First-principles data

compound, space group, system, functional, remark, result
Zr2CuGe4, Cmcm, "(001) surface, 3.8 Å film", PBEsol, -, N(E) within ~0.2 eV of EF 0.648 states/eV per atom
1T-VS2, P-3m1, "Sb substituting for V, 1 in 9", r2SCAN+D3(BJ), -, energy of substitution 2.49 eV
InAl5N5P, Cm, "neutral nitrogen monovacancy (site 2 of 5), 36-atom cell, from the pure elements", r²SCAN, -, energy of formation 5.03 eV
VPtPd6, P4/mmm, -, HSE06, -, theoretical bandgap energy 0.00 eV
V8Cr(100), I4/mmm, 17.7 Å film, LDA, -, theoretical bandgap energy 0.00 eV
ZrPt3S3Se5, Pm, "chlorine-on-sulfur substitution (next to 2 Pt and 1 Zr), 1 in 6", r2SCAN+D3(BJ), -, energy of substitution 0.03 eV
In5Al3Sb8, Pm, "neutral antimony monovacancy (site 5 of 8), 32-atom cell", r²SCAN, -, theoretical HOMO-LUMO gap 0.000 eV
NbVRu2(110), P4/mmm, 4.1 Å film, HISS, -, E_vac − EF 4.53 eV
NiAl2, Fm-3m, -, PBEsol, -, volume per atom 14.9 A^3/atom
BeHg2Te3, P3m1, "neutral mercury monovacancy (site 1 of 4), 36-atom cell", PBEsol+D3(BJ), -, theoretical HOMO-LUMO gap 0.000 eV
MgPd2Zn, I4/mmm, "neutral nitrogen at an interstitial site, 32-atom cell", r2SCAN+SOC, -, N(E) within ~0.4 eV of EF 0.241 states/eV per atom
CoPdAu2In, P3m1, "neutral antisite cobalt on the gold sublattice (8-fold site), 30-atom cell, from the pure elements", PBEsol, -, energy of formation 1.29 eV
Pd5Ag7Sn3Sb, Pm, -, r2SCAN+SOC, -, N(E) within ~0.4 eV of EF 0.367 states/eV per atom
Sr2CaPbSe4, P2/m, -, MACE-MPA-0 (machine-learned potential), -, volume per atom 29.9 A^3/atom
RbAuC2, P4/mmm, -, optB88-vdW, -, theoretical bandgap energy 2.13 eV
Ti4CuSi4(010), C2/m, 7.2 Å film, SG4, doubtful: it includes the strain energy of another functional's geometry, surface energy σ 2.67 J m-2
HfMoSi4, P4/mmm, "(110) surface, 6.8 Å film", MACE-MPA-0 (machine-learned potential), -, surface energy σ 1.67 J m-2
Sc4RhNi2Zn, R-3m, -, r2SCAN+rVV10+SOC, -, N(E) within ~0.4 eV of EF 0.611 states/eV per atom
Zr2RuGe2(100), P4/mbm, 16.1 Å film, r2SCAN+D3(BJ), -, surface energy σ 2.35 J m-2
CaPd2InGa(100), P4/nmm, 6.5 Å film, MS-B86bl, -, N(E) within ~0.2 eV of EF 0.398 states/eV per atom
Pt4GaSn(101), P4/mmm, 3.4 Å film, r²SCAN, -, N(E) within ~0.2 eV of EF 0.336 states/eV per atom
RhSi2, Cmce, "neutral silicon self-interstitial, 48-atom cell, Si-rich", r²SCAN, doubtful, energy of formation 2.11 eV
HfSe, I41md, "iodine-on-selenium substitution, 1 in 18", r²SCAN, -, energy of substitution 3.35 eV
CaScTiPt2, I-4m2, "Ta substituting for Sc, 1 in 5", AM05, doubtful: it includes the strain energy of another functional's geometry, energy of substitution 1.17 eV
Ag2Ga2STe3, C2, -, OFR2, -, average electron effective mass 0.08 m_0
RhCo3Ni2, P3m1, -, PBEsol, -, N(E) within ~0.2 eV of EF 1.202 states/eV per atom; spin polarization ratio near the Fermi energy -44.47 %; Voigt–Reuss–Hill shear modulus 110.3 GPa; Young's modulus E in the Hill approximation 287.2 GPa; elastic stiffness coefficient c11 409.2 GPa; elastic stiffness coefficient c12 177.7 GPa
ScPdIn2, C2/m, "(110) surface, 11.2 Å film", PBEsol, -, N(E) within ~0.2 eV of EF 0.692 states/eV per atom
Pt2NiAl3, R3m, -, PBEsol, -, enthalpy of formation -0.63 eV/atom
Hf3Zr2Se6Te4, P3m1, "vanadium-on-zirconium substitution (site 1 of 2), 1 in 6", rVV10, -, N(E) within ~0.4 eV of EF 0.280 states/eV per atom; spin polarization ratio near the Fermi energy 23.04 %; M_tot per cell 1.404 μB; maximum local spin moment 1.554 μB
ZrPt7Ge2(100), I4/mmm, 8.0 Å film, HSE06, -, E_vac − EF 4.82 eV
Ta5Au(100), Cmmm, 3.4 Å film, HSE06, -, E_vac − EF 3.76 eV
Ti3Cu3S8, R-3m, -, r²SCAN, -, a-axis lattice constant 7.010 Å; cell length c 17.45 Å